* Ta$_6$V$_2$HfC$_6$ (space group No. 71): r2SCAN E$_{form}$ -0.65 eV/atom
* NaCrSe2 (space group R3m), (11-20) surface, 3.7 Å film: r2SCAN net spin moment 0.75 Bohr magnetons per atom
* (111)-oriented Ni$_3$Sb surface (space group No. 221), 4.2 Å thick film: HSE06 (remark: doubtful: the average over energy may be far from the value at the Fermi level itself, and can even change the other way) electronic density of states near the Fermi level (within about 0.2 eV) 0.226 states/eV per atom
* TaSn$_2$TiS$_8$ (space group No. 10), atomically thin sheet, thickness 1 layer: optPBE-vdW energy of cleavage 0.32 J/m^2